{"compound": "zinc-blende GaP", "space_group": "F-43m", "system": "(110) surface, 3.8 Å film", "method": "PBE+D3(BJ)", "electron affinity χ [eV]": 3.74, "measured": "electron affinity = 3.45 eV (single crystal, (110) face, cleaved surface, approximate preliminary value, photoemission)"}
{"compound": "tetragonal Cd2ZnS2Se", "space_group": "#119", "system": "(100) facet, 6.1 Å thick film", "method": "TPSS", "electron affinity χ [eV]": 3.82}
{"compound": "Hg2Mg3S4Se", "space_group": "R3m", "system": "(11-20) surface, 8.2 Å film", "method": "HSE06", "electron affinity χ [eV]": 3.85}
{"compound": "tetragonal Sc2AlN3", "space_group": "#139", "system": "(001) facet, 19.5 Å thick film", "method": "GGA-PBE", "electron affinity χ [eV]": 2.99}
{"compound": "tetragonal ordered Sc0.6In0.2Al0.2N", "space_group": "#107", "system": "(110) facet, 8.9 Å thick film", "method": "GGA-PBE", "electron affinity χ [eV]": 2.96}
{"compound": "GaAlN2", "system": "(11-20) film, about 8 Å thick", "method": "GGA-PBE", "electron affinity χ [eV]": 3.64}
{"compound": "orthorhombic TiO2", "space_group": "#62", "system": "(010) facet, 7.5 Å thick film", "method": "LDA", "electron affinity χ [eV]": 4.76, "measured": "TiO2 (phase not stated): electron affinity = 4.1 eV (from conduction band minimum versus vacuum)"}
{"compound": "BiGaO3", "space_group": "C2/m", "system": "(001) surface, 20.7 Å film", "method": "HSE06@PBE", "electron affinity χ [eV]": 2.96}
{"compound": "Al2O3", "system": "(0001) surface slab, ~13 Å thick", "method": "LDA", "electron affinity χ [eV]": 1.97}
{"compound": "nantokite (CuCl)", "system": "(110) facet, 11.2 Å thick film", "method": "r²SCAN+D3(BJ)", "electron affinity χ [eV]": 3.73}
{"compound": "orthorhombic ZrO2", "space_group": "#29", "system": "(100) facet, 5.3 Å thick film", "method": "r²SCAN", "electron affinity χ [eV]": 3.42, "measured": "ZrO2 (phase not stated): electron affinity = 2.4 eV"}
{"compound": "alpha-cristobalite SiO2", "space_group": "P41212", "system": "(001) surface, 10.7 Å film", "method": "LDA", "electron affinity χ [eV]": 4.81, "measured": "SiO2 (amorphous): electron affinity = 0.9 eV (300 K, approximate)"}
{"compound": "trigonal PtS2", "space_group": "#164", "system": "two-dimensional crystal, 1-layer", "method": "HSE06", "electron affinity χ [eV]": 4.37}
{"compound": "InBNP", "space_group": "P3m1", "system": "(11-20) surface, 5.1 Å film", "method": "PW91", "electron affinity χ [eV]": 4.53}
{"compound": "rhombohedral BiAsSe2Te", "space_group": "#160", "system": "two-dimensional crystal, 3-layer stack", "method": "r²SCAN+D3(BJ)", "remark": "doubtful", "electron affinity χ [eV]": 5.02}
{"compound": "ceria (CeO2)", "space_group": "#225", "system": "(111) facet, 9.5 Å thick film", "method": "PBE+D3(BJ)", "electron affinity χ [eV]": 4.47, "measured": "CeO2 (Fm-3m): electron affinity = 4 eV (from conduction band minimum versus vacuum)"}